Ni₂AsSe₂ (P6₃/mmc), isolated sheet, 1 layer by SCAN+rVV10 (remark: doubtful: it includes the strain energy of another functional's geometry) → E_f -0.29 eV/atom
Ni₃RuSiGe (Pm) by r2SCAN → density of states within about 0.4 eV of the Fermi energy 0.606 states/eV per atom, energy relative to the composition-weighted average of RuNi₃Ge₂ and RuNi₃Si₂ in their Pmc21 forms 3.238 meV atom⁻¹
BiLuO₃ (Pnma), Ti on the Bi site, 25% Ti by r2SCAN+D3(BJ)-ATM → total magnetization of the cell 1 μ_B, largest atomic spin magnetic moment 0.143 μ_B
Sc₅Si₂Sb (Fmmm), Zr on the Sc site (4-fold site), 1 in 20 by PBEsol → density of states within about 0.4 eV of the Fermi energy 1.199 states/eV per atom
Au₂Sr₂PAs (P6̄m2) by MACE-MPA-0 (machine-learned potential) → E_f -0.92 eV/atom
Zr6C4NO (C2/m) by HSE06 → calculated electronic band gap 0.00 eV
Bi₂CdMgLi₂ (P4̄m2), Ag on the Mg site, 1 in 4 by r2SCAN+D3(BJ) → energy of substitution 1.31 eV
GaCu₂AgS₄ (Pmn2₁), Cd on the Ga site, 1 in 4 by HSEsol → density of states within about 0.4 eV of the Fermi energy 0.520 states/eV per atom
Hf₂YN₃ (Immm), neutral antisite Hf on the Y sublattice, 30-atom cell by r2SCAN → mean outward displacement of first-shell atoms from the defect site -0.084 Å, largest displacement of a host atom 0.086 Å
Al₄Rh₃Ru (Pmmm), neutral Al-site vacancy (next to 6 Al, 6 Rh and 2 Ru), 32-atom cell, from the pure elements by r2SCAN+D3(BJ) → formation enthalpy 4.24 eV
Zn₄S₂SeTe (Pm), Cl on the S site (site 1 of 2), under -2.4% of biaxial strain in the (001) plane ({10-10} on the underlying hexagonal axes), 1 in 8 by MACE-MPA-0+D3(BJ) (machine-learned potential) → energy of substitution 0.36 eV
CrHfP (001) surface (Pnma), 11.2 Å film by PBEsol → vacuum work function 3.95 eV
Zr2Ti4MoN7 (P-1), neutral Ti vacancy (site 2 of 2), 42-atom cell by PBEsol → density of states within about 0.4 eV of the Fermi energy 0.390 states/eV per atom
6H-SiC (P63mc), Mn substituting for Si (site 3 of 3), 1 in 24 by r2SCAN+rVV10 → total magnetization of the cell 3 μ_B, largest atomic spin magnetic moment 2.841 μ_B
Sr3Al2Hf3O12 (R3), neutral O vacancy (site 3 of 4), 40-atom cell by PBEsol → calculated max. energy gap near E_F 2.552 eV, calculated energy gap between occupied and unoccupied states 1.476 eV
YBaBSe₄ (P2₁/m), Sr on the Ba site, 1 in 8 by AM05 (remark: doubtful: it includes the strain energy of another functional's geometry) → energy of substitution 0.42 eV
SnMn₂S₆ (C2/m) by PBEsol+SOC → net spin moment 0.67 μB/atom
TaMgGe (001) surface (P4/nmm), 14.0 Å film by vdW-DF3-opt2 → vacuum work function 4.13 eV
Zr₂HfN (Cmc2₁) by MACE-MPA-0 (machine-learned potential) (remark: without LO-TO splitting) → highest Γ-point phonon frequency 475 cm^-1
GaNi₂Sc (Fm3̄m), neutral Sc-site vacancy, 32-atom cell by HSE06 → density of states within about 0.4 eV of the Fermi energy 0.512 states/eV per atom
Nb4AlGeC2 (P-6m2), (11-20) surface, 7.9 Å film by r2SCAN+D3(BJ)-ATM → vacuum work function 3.80 eV
K2Na2PbO4 (C2/m) by HSE06 → Na–neighbour distance averaged over the 4 closest atoms 2.265 Å
ZnPt₄Ca₂Si₃ (P4̄m2), neutral Pt-site vacancy (site 1 of 3), 40-atom cell, from the pure elements by SOGGA (remark: doubtful: it includes the strain energy of another functional's geometry) → formation enthalpy 1.94 eV
Ba2Au3 (R-3m), neutral Ba vacancy, 35-atom cell, Au-rich by PBEsol → formation enthalpy 1.45 eV
In2S3 (R-3c), (10-10) surface, 3.8 Å film by PBEsol+D3(BJ) → electron affinity (EA) 4.15 eV
In3Sn5 (Pmmm), neutral Sn vacancy (site 2 of 4), 32-atom cell by HSE06 → density of states within about 0.4 eV of the Fermi energy 0.472 states/eV per atom
In₃Ag₇ (100) surface (C2/m), 21.9 Å film by PBEsol → vacuum work function 4.20 eV
TiV5 (Cmmm), (100) surface, 6.5 Å film by HSE03 → vacuum work function 4.95 eV
CuIr₈ (I4/mmm) by BEEF-vdW → density of states within about 0.2 eV of the Fermi energy 1.165 states/eV per atom
CuSc₂Mg₂ (110) surface (I4/mmm), 4.6 Å film by r2SCAN → vacuum work function 3.42 eV
Bi₄Y₃La₅As₂Te₂ (Cm) by HSE06 → cell volume per atom 32.1 Å³ per atom
Fe₄TaHf₅ (110) surface (P4/mmm), 8.8 Å film by r2SCAN → density of states within about 0.2 eV of the Fermi energy 0.818 states/eV per atom